DFT results

Q: What does ωB97M-V/C-PCM//B3LYP-D4 give for the aqueous cleavage of the Si-N bond of Si(NH2)3-NHSiH3 (a cluster model of silicon nitride) by H2O2 (keeping its O-O bond) (3 extra explicit H2O, [etchant] = 1 M, associative pathway) (remark: this method missed its lab check; the change with temperature is unreliable; ωB97M-V's Si-N barriers are far below those from measured etch rates)?
A: The log10 of the per-bond transition state theory rate in s⁻¹ at 80 °C in 1 M etchant is 2.1.

Task: estimate the HSE06 hybrid DFT result for interstitial H in the SiO2/Si(110) interface region (amorphous SiO2 layer, 5.2 Å away from interface 2, bonded to 1 oxygen when the charge is +1 and to 1 silicon when it is -1) (remark: one site in one model; one charge is only metastable; this method missed its lab check; includes rebonding).
Answer: ΔQ (+1/-1) 7.9 amu^½ Å

Q: What does scalar-relativistic r2SCAN give for the Sb–Ir pair (neutral atoms, isolated) (energetically lowest electronic state obtained)?
A: The gap from the lowest to the next electron configuration found with the atoms 0.45 Å apart is 0.27 eV, the gap from the lowest to the next electron configuration found with the atoms 0.5 Å apart is 0.28 eV, the gap from the lowest to the next electron configuration found with the atoms 0.6 Å apart is 0.77 eV, the gap from the lowest to the next electron configuration found with the atoms 0.7 Å apart is 0.93 eV, the gap from the lowest to the next electron configuration found with the atoms 0.8 Å apart is 0.99 eV and the gap from the lowest to the next electron configuration found with the atoms 1 Å apart is 0.95 eV.

Q: What does transition-state theory on RPBE with PBEsol's prefactor give for a single Mo adatom on Ru(0001) with In in a quarter of its top layer (remark: not checked against measurements; the added element's arrangement is assumed; the prefactor is assumed, and may be tenfold off)?
A: The rate constant kex(25 °C) per path for exchange with a surface atom is 5.6e-23 s⁻¹, the rate constant kex(100 °C) per path for exchange with a surface atom is 5.5e-16 s⁻¹, the rate constant kex(250 °C) per path for exchange with a surface atom is 5.2e-08 s⁻¹ and the rate constant kex(400 °C) per path for exchange with a surface atom is 0.0014 s⁻¹.

Q: What does rev-vdW-DF2 on r2SCAN+rVV10 geometries give for one Kr atom in amorphous HfO2 (at one cell's lowest site, centred 0.72 Å from the nearest atom of the undisturbed glass, closest contact Kr to O 2.62 Å) (remark: not checked against measurements; a learned potential made the glass; bonds of the glass change)?
A: The energy of solution from the gas phase (negative if energetically favourable) is 2.23 eV.

Task: estimate the r2SCAN+rVV10//rev-vdW-DF2 result for the reaction MoOCl4(g) + 5 SiH3N(CH3)2(g) → MoSi2(s) + 5 CH3NCH2(g) + 2 SiCl2(g) + SiO(g) + 10 H2(g) (remark: this method missed its lab check, putting depositions too far uphill).
Answer: electronic energy change of the reaction, ΔE 8.95 eV, Gibbs free energy of reaction at 200 °C and 1 bar partial pressure of each gas 0.31 eV, Gibbs free energy of reaction at 300 °C and 1 bar partial pressure of each gas -1.21 eV and Gibbs free energy of reaction at 400 °C and 1 bar partial pressure of each gas -2.75 eV

Q: What does a collision-limit estimate on ωB97M-V//PBE0-D3(BJ) give for the gas-phase reaction IrCp(CO)(NMe3) → IrCp(CO) + NMe3 (remark: not checked against measurements; a ground state's spin is unsure)?
A: The maximum possible log10 k∞ at 200 °C, k∞ in s⁻¹ is 1.7, the maximum possible log10 k∞ at 300 °C, k∞ in s⁻¹ is 4.8 and the maximum possible log10 k∞ at 400 °C, k∞ in s⁻¹ is 7.0.

Q: What does PBEsol ΔSCF on r2SCAN+rVV10 geometries give for a surface Zn atom (bonded to 2 O, and to Ru of the adsorbate; 0.9 Å below the adsorbate-free surface's top heavy atom) beside intact adsorbed Ru(EtCp)2 on bare a-InGaZnO4 (adsorption density 0.86 nm⁻²) (remark: its lab check passed, but had no case like this; one small patch, and a learned potential made the glass; its calibration, in a metal, may not carry over; a bond of the surface opens)?
A: The BE(Zn 2p3/2) relative to E_vac of the surface prior to adsorption (single-line experimental calibration) is 1027.46 eV.

Q: What does LAK on r2SCAN geometries give for Si (Fd-3m) substitutionally doped with 1.5×10²¹ cm⁻³ As (3.12 at.%) (periodically doped with neutral impurities, r2SCAN cell parameters from before doping, excluding SOC) (remark: not checked against measurements)?
A: The number of conduction-band electrons per donor is 1.

Q: What does ωB97M-V//ωB97X-D3(BJ) give for the gas-phase dissociation In(CH2SiMe3)Cl2⁻ → In(CH2SiMe3)Cl + Cl⁻ (remark: not checked against measurements)?
A: The energy of dissociation at 0 K is 2.09 eV.

Task: estimate the r2SCAN-D4//PBE0-D3(BJ) result for the gas-phase reaction BH2(NHMe) → BH2 + NHMe (remark: not checked against measurements).
Answer: bond dissociation enthalpy at 298 K 545.3 kJ/mol

Q: What does r2SCAN+rVV10//rev-vdW-DF2 give for TiCl4 (No. 14) (remark: not checked against measurements; has imaginary modes)?
A: The ΔHf(298 K) from Ti(s) and Cl2(g, 1 bar), harmonic approximation is -1.870 eV/atom.

Q: What does RPBE ΔSCF on r2SCAN+rVV10 geometries give for a surface Cu atom (bonded to H and 9 Cu, and to Si of the adsorbate; 0.1 Å above the adsorbate-free surface's top heavy atom; one of 2 alike) beside intact adsorbed SiH3Me on clean Cu(111) surface (adsorption density 1.14 nm⁻²) (remark: its lab check passed, but had no case like this)?
A: The Cu 2p3/2 XPS peak position on a Fermi-referenced binding-energy scale calibrated with one measured line is 933.35 eV and the ΔEB(Cu 2p3/2) relative to the substrate line is 0.54 eV.

Q: What does r2SCAN+rVV10 give for N2H4 adsorbed on dried amorphous SiO2, with strained, exposed Si and 1.4 free OH per nm² (coverage 0.69 per nm², intact) (remark: one small patch, and a learned potential made the glass; the surface is metastable, as it has a lower form)?
A: The shortest bond length between an N atom of the adsorbate and an Si atom of the surface is 1.90 angstrom, the largest adsorption-induced change in N-N bond length is 0.030 angstrom and the maximum change in N–H bond length upon adsorption is 0.010 angstrom.

Task: estimate the HSE06 hybrid DFT result for polar orthorhombic (Pca21) HfO2 with Y on 3.12% of the cation sites, Sc on 3.12% of the cation sites and compensating vacancies on 1.56% of the O sites (stress-free, one quasi-random Hf30YScO63 cell, single domain, axis 1 the long one and 3 along the polarization as counted from fluorite) (remark: not checked against measurements).
Answer: stiffness matrix element C11 365 GPa, stiffness matrix element C22 406 GPa, stiffness matrix element C33 407 GPa, stiffness matrix element C23 132 GPa, stiffness matrix element C13 107 GPa and stiffness matrix element C12 141 GPa

Q: What does CCSD(T)//ωB97X-D3(BJ) give for the gas-phase reaction e + Ga(GeH3)Cl2 → Ga(GeH3)Cl⁺ + Cl + 2e with rearrangement of the fragment ion (remark: not checked against measurements)?
A: The thermochemical reaction threshold ΔE(0 K) is 10.58 eV.

Q: What does r2SCAN+rVV10 give for one Sn atom on free-standing pristine monolayer 1T-TiS2 (at the transition state for passing through)?
A: The deformation energy of the sheet is 4.55 eV.

Task: estimate the HSE06 hybrid DFT result for an O vacancy with added N near the interface of amorphous Al2O3 on amorphous SiO2 (0.6 Å into the amorphous Al2O3 from interface 1) (remark: one site in one model).
Answer: total spin moment in charge state +2 1 μB, shortest bond length of the N atom, to O, charge state +2 1.318 angstrom, IAO atomic charge of N for the defect in charge state +2 -0.35 e and max. Hirshfeld spin per atom (N, q = +2) 0.53 μB

Task: estimate the ωB97X-D3(BJ) result for the product complex of the gas-phase oxygen transfer MoO2I2 + CO → MoOI2 + CO2 (singlet) (remark: spin-contaminated).
Answer: relative entropy at 298 K and 1 bar (vs. separated reactants) -115.1 J/(mol K), additional inter-reactant O–O bond distance 2.32 angstrom, Mayer bond order of the additional O–O bond between the two reactants 0.21, q_Hirshfeld (first reactant fragment) -0.28 e and magnitude of the net spin population on the first reactant's atoms 0.00

Task: estimate the r2SCAN+rVV10 result for the removal of one surface atom as NiCl2(g) on initially bare Ni(111), after adsorbing 6.4 Cl per nm² (0.62 nm² cell) (remark: not checked against measurements; an upper bound).
Answer: E_rem, lowest value among the sites found, any ligands sourced from the surface 5.50 eV

Q: What does ωB97M-V//ωB97X-D3(BJ) give for the gas-phase dissociative electron attachment e⁻ + BMe2(OMe) → BMe2 + OCH3⁻ (remark: not checked against measurements)?
A: The thermochemical reaction threshold ΔE(0 K) is 4.39 eV.

Q: What does ωB97M-V//ωB97X-D3(BJ) give for the gas-phase dissociative ionization e⁻ + SnCl3(NHMe) → SnCl2(NHMe) + Cl⁺ + 2 e⁻ (remark: not checked against measurements)?
A: The thermochemical reaction threshold ΔE(0 K) is 16.54 eV.

Q: What does r2SCAN+rVV10 give for HCl adsorbed on Si(100)-(2×1), with one F on each dimer atom (coverage 0.85 per nm², intact)?
A: The shortest H-bond distance r(H···F), adsorbate Cl-H donor is 1.95 angstrom and the maximum change in Cl–H bond length upon adsorption is 0.008 angstrom.

Q: What does rev-vdW-DF2 give for *CH3CH2CH2 → *CH3CH2CH + *H on the N/Ti-terminated TiN(100) facet (remark: this method missed its lab check)?
A: The reaction barrier measured from the adsorbed reactant is 1.85 eV.